formula & symmetry & case & theory & remark & d$_{min}$(Na–O), q = +1 [Å] & off-centre displacement of the Na atom at charge +1 [Å] \\
\hline
HfSiO$_{4}$ & I4$_{1}$/amd & Na replacing Si (Na$_{\mathrm{Si}}$) & DFT-r2SCAN & this charge state isn't settled & 2.00 & 1.61 \\